First-principles data

RbMgBiCl6 in P312, neutral Cl interstitial, 27-atom cell | TASK | net spin moment of the cell 1 μB | largest spin moment on one atom 0.377 μB
SrBi2S4 in R-3m, Sn substituting for Bi, 1 in 8 | r2SCAN+D3(BJ) | net spin moment of the cell 1 μB | largest spin moment on one atom 0.229 μB